First-principles data

RPBE//rev-vdW-DF2 predicts that the reaction Ir(EtCp)(chd)* + O* → Ir(cyclo[CH2CHCHCHCHCH])(EtCp)* + OH* on Ir(211) (chd: 1,3-cyclohexadiene) (remark: this method puts whole depositions too far uphill) has a ΔrE for separately adsorbed species of -0.96 eV.
PBE0-D3(BJ)/SMD//B3LYP-D4 predicts that the aqueous oxidation of the Si-Ge bond of SiH2(OH)-Ge(GeH3)3 (a cluster model of SiGe) by peracetic acid (3 further explicit waters, etchant at 1 mol/L, multistep oxidation) (remark: this method missed its lab check; in ωB97M-V/SMD it lies below a neighboring minimum, so is no barrier from that side) has a ΔG‡(TS1) vs. separated reactants (Si–O formation + H transfer, 25 °C) of 62.7 kJ/mol and a Gibbs free energy of TS2 (2 H transfers) relative to the separated reactants at 25 °C of 55.1 kJ/mol.
transition-state theory on ωB97M-V//r²SCAN+rVV10 predicts that dimethylbis(methylcyclopentadienyl)hafnium adsorbed on amorphous TiO₂ surface bearing 4.1 OH groups per nm² (supercell area of 1.46 nm²) (remark: not checked against measurements; one patch of a glass that a learned potential made) has an activation energy for molecular desorption from the Arrhenius equation at 250 °C of 1.19 eV, a log10(k_des/s⁻¹) for molecular desorption at 150 °C of 4.0, a log10(k_des/s⁻¹) for molecular desorption at 250 °C of 6.8, a log10(k_des/s⁻¹) for molecular desorption at 350 °C of 8.6 and a log10(k_des/s⁻¹) for molecular desorption at 450 °C of 9.9.
r2SCAN meta-GGA predicts that interstitial fluorine in amorphous indium gallium zinc oxide (In:Ga:Zn = 2:1:3) (charge state -1, fluoride ion, F–Zn bond lengths 2.08, 2.08 and 2.37 Å) (remark: a learned potential made the glass) has a highest local vibrational mode frequency of the defect (harmonic, frozen host) of 322 1/cm and a Bader partial charge on that fluorine of -0.81 e.
HISS predicts that Si dangling bond back-bonded to two Si and one O near the interface of the HfO₂/SiO₂/Si(001) stack (0.6 Å into the Si from interface 1, the upper (001) face of Si against SiO2, total charge 0, reaction: Si• + H2 → Si-H + H) (remark: one path at one site in one model; the released atom ends up bonded, not free; the same calculation in HSE06 missed its lab check) has a ΔEIS vs. DB⁰ + H₂(g) of -0.24 eV, an energy of the transition state with respect to the neutral dangling bond plus free H₂ of 1.13 eV, a relative energy of the final state (zero: separated neutral dangling bond and H₂ gas molecule) of 0.27 eV and a total-energy change from separated reactants to separated products of 0.93 eV.
LAK gives BaGa₄ in No. 139 (structure optimized with r2SCAN) a vF (Fermi-surface average) of 9.19 ×10⁵ m/s.
scalar-relativistic MP2 predicts that the isolated neutral Co–Cu diatomic system (lowest electronic state found, classical scattering, repulsive part of the potential, vs. center-of-mass energy) (remark: not checked against measurements; less sure, as one determinant describes the pair poorly) has a σm at 100 eV of 3.30 Å², a σm at 300 eV of 2.06 Å², a σm at 1000 eV of 1.09 Å² and a σm at 3000 eV of 0.573 Å².
harmonic transition-state theory on rev-vdW-DF2 gives the surface dissociation step CCCC(ad) → 2 C2(ad) on rhodium(211) (remark: this method missed its lab check on barriers) a log10 k_fwd (s⁻¹) at 200 °C of 6.0, a log10 k_fwd (s⁻¹) at 300 °C of 7.3, a log10 k_fwd (s⁻¹) at 400 °C of 8.2 and a log10 of the reverse reaction rate per site in s⁻¹ at unit coverages and 300 °C of 0.7.
harmonic transition-state theory on rev-vdW-DF2 gives Mo(CH₃)F₅* + H* -> MoF₅* + CH₄* on Mo (110) (remark: this method missed its lab check on barriers; only an estimate, as no saddle converged; a reactant or product has no intact minimum) a log10 of the reverse reaction rate per site in s⁻¹ at unit coverages and 300 °C of -4.1.
rev-vdW-DF2//r²SCAN+rVV10 predicts that the reaction GaCl* + F* + HCl(g) → GaCl2* + HF(g) at a top Ga atom (originally bonded to 5 F) on amorphous-phase GaF₃ (cell area 1.39 nm²) (remark: not checked against measurements; a state may be metastable; one site of one small amorphous model) has a ligand uptake energy (negative = exothermic) of -0.12 eV.
HSE06+D3(BJ)//r²SCAN+rVV10 gives Ni_6 on single-layer WS₂ (prior to any reaction with the substrate) (remark: the same calculation in r2SCAN+rVV10 missed its lab check; the program warned about an electronic state) an energy of the heaped or upright form less the flat-lying form of -0.12 eV.
r²SCAN ΔSCF gives Zn-site Ag complexed with a H interstitial defect in OZn (charge 0, atom: O with 1 H at 0.98 Å and 3 Zn at 2.03 to 2.05 Å, 1.0 Å from the defect) (remark: such values missed their lab check) an O 1s binding energy shift with respect to the pristine bulk of 1.72 eV, an initial-state contribution to the O 1s core-level shift relative to the perfect crystal of 1.23 eV and a screening contribution to the O 1s binding-energy shift with respect to the pristine crystal of 0.49 eV.
a collision-limit estimate on r²SCAN-D4//PBE0-D3(BJ) predicts that the gas-phase reaction Ti(C5Me5)(OMe)3 → Ti(OMe)3 + C5Me5 (remark: not checked against measurements) has a common logarithm of an upper bound on the high-pressure-limit rate constant in s⁻¹ at 200 °C of -8.4, a common logarithm of an upper bound on the high-pressure-limit rate constant in s⁻¹ at 300 °C of -2.9 and a common logarithm of an upper bound on the high-pressure-limit rate constant in s⁻¹ at 400 °C of 0.9.
r2SCAN meta-GGA gives P on Nb's site at the top of the slip by 1/2[1-11] on (110) in Nb in Im-3m (remark: not checked against measurements) a segregation energy at the site closest to the fault plane (negative = bound) of -0.496 eV and a Δγ per 1% of sites (dilute random solution estimate) of -12.8 mJ/m².
r2SCAN meta-GGA predicts that an In atom (bonded to 5 O and 1 H; to 6 O without the defect; 2.07 Å from the defect) at an O vacancy holding two H (charge 0; as two H on metals; the missing O was bonded to 4 In; nearest metals In at 2.0 Å, In at 2.2 Å, In at 2.3 Å, In at 2.6 Å and In at 3.7 Å) in In₂O₃ (amorphous) (remark: such values missed their lab check, which had only other elements; a learned potential made the glass) has a nuclear quadrupole interaction constant C_Q(¹¹⁵In) of 349 MHz and a ηQ of 0.44.
transition-state theory on HSE06-D3(BJ)//r²SCAN+rVV10 gives the reaction O-H* + Hf(OiPr)4 → O-Hf(OiPr)3* + iPrOH (Hf(OiPr)4 = tetraisopropoxohafnium) on amorphous Al₂O₃ surface bearing 7.2 OH groups per nm² (10 Pa gas pressure, 2.22 nm² cell) (remark: r2SCAN+rVV10 missed its lab check on sticking probabilities; a higher saddle may lie on the way; an upper limit; includes a surface proton's move; no saddle was found; one patch of a glass that a learned potential made; the slab has a lower form) a log10 of the site-normalized net reaction rate in s⁻¹ at 150 °C, with competing channels neglected of 4.1, a log10 of the site-normalized net reaction rate in s⁻¹ at 250 °C, with competing channels neglected of 4.1, a log10 of the site-normalized net reaction rate in s⁻¹ at 350 °C, with competing channels neglected of 4.0 and a log10 of the site-normalized net reaction rate in s⁻¹ at 450 °C, with competing channels neglected of 4.0.